{"compound": "HfS2", "space_group": "R-3m, rhombohedral", "method": "DFT (LDA)", "V/N [Å^3/atom]": 21.5}
{"compound": "Ca4Se5Sn2Te", "space_group": "C2/m, monoclinic", "method": "hybrid DFT (HSE06)", "V/N [Å^3/atom]": 27.9}
{"compound": "CN5V6", "space_group": "P-3m1, trigonal", "method": "DFT (LDA)", "V/N [Å^3/atom]": 8.4}
{"compound": "Co2Mn", "space_group": "Fd-3m, cubic", "method": "SevenNet-0 (machine-learned potential)", "V/N [Å^3/atom]": 12.2}
{"compound": "SnGeSi4", "space_group": "P3m1", "system": "at 8 GPa", "method": "DFT-PBEsol", "V/N [Å^3/atom]": 20.7}
{"compound": "AsTe", "space_group": "I4/mmm", "method": "DFT (LDA)", "V/N [Å^3/atom]": 26.3}
{"compound": "InAl4P3As2", "space_group": "Imm2", "method": "DFT (r2SCAN)", "V/N [Å^3/atom]": 22.4}
{"compound": "Al3TaTi2", "space_group": "Cmmm, orthorhombic", "method": "DFT (r2SCAN)", "V/N [Å^3/atom]": 16.2}
{"compound": "Al2As3B2N", "space_group": "C2, monoclinic", "method": "HISS", "V/N [Å^3/atom]": 14.5}
{"compound": "Ta2W3", "space_group": "R-3m, rhombohedral", "method": "r²SCAN+SOC", "V/N [Å^3/atom]": 16.6}
{"compound": "LaGa2Al2", "space_group": "I4/mmm", "method": "DFT-PBEsol", "V/N [Å^3/atom]": 19.8}
{"compound": "Ge3Si2Sn", "space_group": "Cm, monoclinic", "system": "(001) in-plane biaxial strain of -1%", "method": "DFT (r2SCAN)", "V/N [Å^3/atom]": 23.2}